Computed values

isolated slab with 6 metal-atom layers built from bulk P21/c ZrO2 in the (111) orientation, unpassivated, 1 Ti on Zr sites per 49 Å² surface cell, dopants in the subsurface cation layer by r2SCAN+rVV10 (remark: not checked against measurements) => mean effective coordination number of Ti 5.3, mean bond length of Ti 1.973 Å, mean Bader charge of Ti 2.34 e, mean change in the bond vectors far from the dopants 0.01 Å